Calculations on wurtzite AlN (10-10) (d<sub>slab</sub> = 8.1 Å) with HSE06+D3(BJ)-ATM yield a computed band gap of 3.76 eV. Measurements on bulk AlN (2H, P63mc) find a band gap of 6.2 eV (direct). Calculations on a Nb-for-Hf substitution (Nb<sub>Hf</sub>) in HfMoCO in P3m1, No. 156 (dopant: Nb, 11.1%) with LDA yield a density of states within about 0.4 eV of the Fermi level of 0.419 states/eV per atom. With AM05, we obtain for GeSi<sub>3</sub>C<sub>3</sub>Sn in Pm, No. 6 (remark: doubtful: it includes the strain energy of another functional's geometry) an energy of formation of 0.26 eV/atom. With PBE, we obtain for a neutral Si vacancy (V<sub>Si</sub>) (next to 9 Si, 2 Ti and 3 Zr) in ordered Zr<sub>0.5</sub>Ti<sub>0.5</sub>Si<sub>2</sub> in F222, No. 22 (36-atom supercell) a density of states within about 0.4 eV of the Fermi level of 0.439 states/eV per atom.